Simulation summary

Crystal, Method, Valence band discontinuity ΔEv (positive if higher in CuInSe₂) [eV], Conduction band discontinuity ΔEc (positive if higher in CuInSe₂) [eV]
tetragonal CuInSe₂(110) on orthorhombic ScAlN₂(110) [wurtzite (10-10)], r2SCAN+rVV10 with HSE06 band edges, 0.991, -2.48